Computed values

Q: What does rev-vdW-DF2 with HSE06 band edges give for Be on Bi's site in Aurivillius-phase SrBi2Ta2O9 (space group Cmc21) (with the pure elements as reservoirs) (remark: not checked against measurements)?
A: The defect formation enthalpy with the Fermi energy at midgap is -0.79 eV and the most stable charge state with the Fermi level at midgap is -1 e.

Q: What does ωB97M-V/C-PCM//B3LYP-D4 give for Si-N bond breaking by acid hydrolysis (H3O⁺ in water, Si3N4 cluster model Si(NH2)2(OH)-NH2) (3 further explicit waters, etchant at 1 mol/L, associative path) (remark: this method missed its lab check; in ωB97M-V/SMD it lies below a neighboring minimum, so is no barrier from that side)?
A: The G_rel of the 2nd TS (H transfer, 25 °C, reference: reactants at infinite separation) is -11.6 kJ mol⁻¹ and the ΔG(TS3, 2 H transfers) vs. separated reactants at 25 °C is -8.7 kJ mol⁻¹.

Task: estimate the LAK on r2SCAN geometries result for a Ga atom (bonded to 5 O at 1.85 to 2.07 Å) in a-Ga-Zn-O (cation ratio Ga:Zn = 2:1) (defect-free, quenched sample 3) (remark: such values missed their lab check; a learned potential made the glass).
Answer: ⁷¹Ga QCC (C_Q) 19.4 MHz

Q: What does rev-vdW-DF2 give for the band of the symmetric Ru-C stretch of CH3 bonded to three Ru (2 modes per cell) at the reacting site before the step AlMe2* → AlMe* + Me* (earlier: AlMe3 monomer dissociates at its bond to Me) on Ru(0001) (clean) (1.0 nm² cell) (remark: not checked against measurements; one Me had left the Al atom beforehand, which the equation doesn't show; other bonds also changed, which the equation doesn't show)?
A: The absolute IR intensity A per cell (E-field perpendicular to the surface) is 0.5 km/mol.

Q: What does r2SCAN ΔSCF on HSE06 geometries give for a C atom (bonded to 1 C at 1.66 Å and 3 Si at 1.88 to 1.94 Å; bonded to the added C; 1.3 Å into the 4H-SiC from the interface) at C on Si's site (charge 0; 2.0 Å into the 4H-SiC from the interface) in a stack of heterostructure of SiO2 on 4H-SiC with (1-100) substrate orientation (remark: atoms' shifts narrowly missed their lab check; one small model of the interface)?
A: The C 1s core-level shift (CLS) referenced to the same atom in the defect-free cell is 0.62 eV.

Task: estimate the r2SCAN result for Be_B-Vac_N in cubic BN (boron nitride) (space group F-43m, no. 216) (charge 0) (remark: such values missed their lab check).
Answer: initial-state contribution to the N 1s XPS binding-energy shift from the pristine crystal, averaged over 3 atoms 2.0 Å from the defect centre -1.04 eV, initial-state contribution to the N 1s XPS binding-energy shift from the pristine crystal, averaged over 6 atoms 2.6 Å from the defect centre 0.24 eV and initial-state contribution to the N 1s XPS binding-energy shift from the pristine crystal, averaged over 3 atoms 3.2 Å from the defect centre 0.31 eV

Task: estimate the optB88-vdW//rev-vdW-DF2 result for SiI3CH3* decomposition to CH3* and SiI3* over the Si-terminated (210) facet of HfSi (lattice parameters ordered b < c < a) (remark: the same calculation in rev-vdW-DF2 missed its lab check; an adsorbate has partly split; it probably has a faster way to split; only an estimate, as no saddle converged).
Answer: forward barrier E_a,fwd, referenced to the adsorbed reactant 0.71 eV

Task: estimate the HSE06//r2SCAN+rVV10 result for the removal of one surface atom as Si(g) on bare buckled-dimer Si(100), p(2×2) cell, following sulfur adsorption to 13.5 × 10¹⁴ cm⁻² (1.18 nm² cell) (remark: not checked against measurements; a rebuilt layer, which a real surface needn't reach; an upper bound).
Answer: E_removal (easiest site found, any ligands from the surface) 7.52 eV